We ran HSE06 on a (110) slab of tetragonal copper zinc aluminum selenide (CuZn2AlSe4) (I-42m, tetragonal) (Zn2Se2 termination above CuAlSe2, from the bulk band edges) and found that its ionization energy is 6.1 eV.

When a (0001) slab of trigonal BaSr2MgSi2O8 (P-3m1, trigonal) (a half layer of BaO2 termination above Si, from the bulk band edges) is calculated with r2SCAN, the ionization energy is 5.9 eV.

We ran r2SCAN on the (001) surface of Ba2GdNbO6 (I4/m) (ending in O over 2 Ba, from the bulk band edges) and found that its ionization energy is 4.0 eV.

We ran r2SCAN+U on a (001) slab of perovskite dysprosium ferrite (2 O termination above O, from the bulk band edges) (remark: 4f levels left out) and found that its ionization energy is 6.0 eV.